First-principles data

We ran PBEsol+DMFT on the Re_{Ge} defect (site 2 of 2) in B35 FeGe (1 of 18 replaced) and found that its largest lasting moment of a d shell in the paramagnet is 1.089 μB and its largest instantaneous moment of a d shell is 1.948 μB.
When a vanadium substitutional on silicon in fluorite-type NiSi2 (6.25% V doping) is calculated with PBEsol+DMFT, the largest lasting moment of a d shell in the paramagnet is 0.871 μB and the largest instantaneous moment of a d shell is 2.119 μB.
We ran PBEsol+DMFT on the F_{S} defect in 1T-VS2 (12.5% F doping) and found that its largest lasting moment of a d shell in the paramagnet is 0.889 μB and its largest instantaneous moment of a d shell is 1.953 μB.
When the Zn_{Cu} defect in cubic AlCuCo in F-43m, cubic (1 of 8 replaced) is calculated with PBEsol+DMFT, the largest lasting moment of a d shell in the paramagnet is 0.446 μB and the largest instantaneous moment of a d shell is 1.476 μB.
We ran PBEsol+DMFT on the Vac_{Mg}^0 defect in tetragonal Rh5VMg2B2 in P4/mbm, tetragonal (40 atoms/cell) and found that its largest lasting moment of a d shell in the paramagnet is 0.387 μB and its largest instantaneous moment of a d shell is 1.831 μB.
We ran PBEsol+DMFT on a hexagonal PtCoFe(11-20) slab in P-6m2, hexagonal (t_film = 8.2 Å) and found that its largest lasting moment of a d shell in the paramagnet is 2.796 μB and its largest instantaneous moment of a d shell is 2.938 μB.
We ran PBEsol+DMFT on an orthorhombic NiYO3 perovskite(001) slab (t_film = 5.1 Å) and found that its largest lasting moment of a d shell in the paramagnet is 0.990 μB and its largest instantaneous moment of a d shell is 1.369 μB.
We ran PBEsol+DMFT on a tetragonal CoFe6(110) slab in I4/mmm, tetragonal (t_film = 4.0 Å) and found that its largest lasting moment of a d shell in the paramagnet is 2.448 μB and its largest instantaneous moment of a d shell is 2.708 μB.
We ran PBEsol+DMFT on GdMnGe2O7 in Cmme and found that its largest lasting moment of a d shell in the paramagnet is 3.921 μB and its largest instantaneous moment of a d shell is 3.996 μB.
When an orthorhombic Al6NiFe5(010) slab in Cmmm, orthorhombic (t_film = 18.1 Å) is calculated with PBEsol+DMFT, the largest lasting moment of a d shell in the paramagnet is 1.621 μB, the largest instantaneous moment of a d shell is 2.151 μB and the mass enhancement of the quasiparticles is 2.291.
When a cubic CoMnVSi(110) slab in F-43m, cubic (t_film = 5.9 Å) is calculated with PBEsol+DMFT, the largest lasting moment of a d shell in the paramagnet is 0.857 μB, the largest instantaneous moment of a d shell is 2.139 μB and the mass enhancement of the quasiparticles is 1.588.
When monoclinic FeTlSe2 in C2/m, monoclinic is calculated with PBEsol+DMFT (remark: not the ground state), the largest lasting moment of a d shell in the paramagnet is 0.822 μB, the largest instantaneous moment of a d shell is 2.014 μB and the mass enhancement of the quasiparticles is 1.778.
When tetragonal NiDySb2 in P4/nmm, tetragonal is calculated with PBEsol+DMFT, the largest lasting moment of a d shell in the paramagnet is 0.073 μB and the largest instantaneous moment of a d shell is 0.954 μB.
We ran PBEsol+DMFT on a neutral As vacancy in Hf6PdAs2 in P31m (27-atom cell) and found that its largest lasting moment of a d shell in the paramagnet is 0.011 μB and its largest instantaneous moment of a d shell is 0.891 μB.
When monoclinic BiMnCa2O6 in C2/m, monoclinic is calculated with PBEsol+DMFT, the largest lasting moment of a d shell in the paramagnet is 3.151 μB and the largest instantaneous moment of a d shell is 3.350 μB.
When tetragonal Ga6RhSr in P4/mmm, tetragonal is calculated with PBEsol+DMFT, the largest lasting moment of a d shell in the paramagnet is 0.035 μB and the largest instantaneous moment of a d shell is 1.113 μB.